- trigonal K2Li2Th3P4 (P3m1): r2SCAN+rVV10 magnetic moment per atom 0.00 Bohr magnetons per atom
- cubic barium metastannate (Pm-3m): HSE06 with spin-orbit coupling where it matters, averaged at 300 K average hole effective mass (HSE06) 1.88 mₑ